Computed values

V2Fe3Si (space group P63/mmc) | r2SCAN meta-GGA | density of states at the Fermi level: 0.96 per eV per atom
BaIrBi2 (space group Cmcm) | r²SCAN+rVV10 | density of states at the Fermi level: 0.46 per eV per atom